CoPtCu3 [Cm] / HSE06 hybrid DFT / net magnetic moment μ 0.4 μB per atom
Sc$_2$ZrCo$_3$ [P4/mmm], (1 1 0)-oriented surface, thickness t = 8.8 Å / r2SCAN+rVV10 / net magnetic moment μ 0.3 μB per atom
NiSiO$_3$ [C2/c], (0 0 1)-oriented surface, thickness t = 4.9 Å / DFT (PBEsol) / net magnetic moment μ 0.4 μB per atom
NiPt [P3m1], (11-20) surface, 4.0 Å film / r2SCAN meta-GGA / net magnetic moment μ 0.7 μB per atom
CoPt3, (111) film, about 11 Å thick, with Ti for the outermost Co / r2SCAN meta-GGA / net magnetic moment μ 0.5 μB per atom
VGe$_2$ [I4/mmm], (1 0 0)-oriented surface, thickness t = 8.1 Å / WC / net magnetic moment μ 0.2 μB per atom
Co$_3$PtPd [R3m], (11$\bar{2}$0)-oriented surface, thickness t = 5.3 Å / DFT (PBEsol) / net magnetic moment μ 1.2 μB per atom
FePtCu [Imm2], (1 0 0)-oriented surface, thickness t = 5.4 Å / AM05 / net magnetic moment μ 1.1 μB per atom
ZnVO$_3$ [Cmcm], (0 1 0)-oriented surface, thickness t = 10.2 Å / r2SCAN+rVV10 / net magnetic moment μ 0.2 μB per atom
IrRhCoNi [R3m], (11$\bar{2}$0)-oriented surface, thickness t = 5.3 Å / HSE06 hybrid DFT / net magnetic moment μ 1.3 μB per atom
ordered FeGa$_4$Al$_{0.5}$In$_{0.5}$ [I4/m] / r2SCAN meta-GGA / net magnetic moment μ 0.3 μB per atom
FeCo$_2$Ga$_4$ [I4/mmm] / BEEF-vdW (remark: doubtful: the run may have ended in a false, metastable or unconverged electronic or spin state) / net magnetic moment μ 0.0 μB per atom
PaCl4 [I41/amd], (001) surface, 11.2 Å film / HSE06 hybrid DFT / net magnetic moment μ 0.2 μB per atom
Fr2Ni3S4 [Fmmm], (110) surface, 7.6 Å film / HISS / net magnetic moment μ 0.1 μB per atom
NiAu [P4/nmm], (001) surface, 13.9 Å film / r2SCAN meta-GGA / net magnetic moment μ 0.4 μB per atom
Mn$_2$FeAs [F$\bar{4}$3m] / OFR2 (remark: doubtful) / net magnetic moment μ 0.7 μB per atom
HoAu2 [I4/mmm], (001) surface, 4.5 Å film / PBEsol+U / net magnetic moment μ 1.1 μB per atom
Mn$_2$SbVO$_6$ [P2$_1$/c], (0 1 0)-oriented surface, thickness t = 5.4 Å / DFT (PBEsol) (remark: not the ground state) / net magnetic moment μ 1.0 μB per atom
Zr$_2$CoS$_4$ [Cm], (0 1 0)-oriented surface, thickness t = 8.9 Å / DFT (PBEsol) / net magnetic moment μ 0.1 μB per atom
HfMo$_2$Ti$_2$S$_5$Se$_5$ [Cm] / HSE06 hybrid DFT / net magnetic moment μ 0.3 μB per atom
CsVI3 [P63/mmc] / mBEEF (remark: not the ground state) / net magnetic moment μ 0.6 μB per atom
tetragonal rutile VO$_2$ / r2SCAN+rVV10 / net magnetic moment μ 0.3 μB per atom